Simulation summary

Q: What does PET-MAD-S 1.6 (machine-learned potential) give for Ge$_2$BiSbTe$_5$ [Cm] (remark: doubtful: the cell and its end members may not have kept one structure)?
A: The mixing energy relative to Ge$_2$Bi$_2$Te$_5$ and Ge$_2$Sb$_2$Te$_5$ in the Cm structure is 0.523 meV atom⁻¹.